First-principles data

formula  space group  system  functional  remark  energy of formation [eV]
Hf$_{7}$C$_{3}$  R$\bar{3}$m, rhombohedral  Vac$_\text{C}$[0] defect (site 2 of 2), supercell of 30 atoms, under hafnium-rich conditions  optB88-vdW  doubtful: it includes the strain energy of another functional's geometry  0.49
WMoPtAl$_{9}$  P312, trigonal  Vac$_\text{Al}$[0] defect (site 2 of 4), 36-atom supercell, elemental reference states  PBEsol  -  1.47
Ta$_{2}$WMoSe$_{8}$  P1, triclinic  Mo$_\text{Se}$[0] defect (site 7 of 8), 24-atom supercell, elemental reference states  MACE-MPA-0 (machine-learned potential)  doubtful: it includes the strain energy of another functional's geometry  4.09
ferroelectric lithium niobate  R3c, rhombohedral  F$_\text{i}$[0] defect, 40-atom supercell, elemental reference states  vdW-DF  doubtful: it includes the strain energy of another functional's geometry  0.49
Ca$_{6}$Sn$_{2}$O  P$\bar{3}$m1, trigonal  Vac$_\text{Ca}$[0] defect, 27-atom supercell, elemental reference states  HSE06  doubtful: it includes the strain energy of another functional's geometry  1.53
Nb$_{5}$WC$_{2}$N$_{4}$  Imm2, orthorhombic  Vac$_\text{N}$[0] defect (next to 6 Nb), 24-atom supercell, elemental reference states  PET-OMat-S (machine-learned potential)  -  3.78
SrPd2InSi  P4/nmm  neutral Pd interstitial, 30-atom cell, from the pure elements  rev-vdW-DF2  doubtful: it includes the strain energy of another functional's geometry  1.02
Sr$_{6}$IrPt  P$\bar{3}$1c, trigonal  Vac$_\text{Sr}$[0] defect, 32-atom supercell, elemental reference states  PBEsol  -  2.31
Ga$_{3}$Al$_{3}$AsSb$_{5}$  Pm, monoclinic  Vac$_\text{Ga}$[0] defect (site 3 of 3), 24-atom supercell, elemental reference states  PET-MAD-S 1.6 (machine-learned potential)  -  2.55
CaZn  Cmcm, orthorhombic  C$_\text{i}$[0] defect, supercell of 24 atoms, under zinc-rich conditions  r²SCAN  -  1.03
ordered Sr$_{0.75}$Ca$_{0.25}$Ag  P4/mmm, tetragonal  Vac$_\text{Sr}$[0] defect (site 1 of 3), 32-atom supercell, elemental reference states  PBEsol  -  1.54
FePd7  I4/mmm  neutral Pd vacancy (next to 2 Fe and 10 Pd), 32-atom cell, Fe-rich  BEEF-vdW  doubtful: it includes the strain energy of another functional's geometry  0.84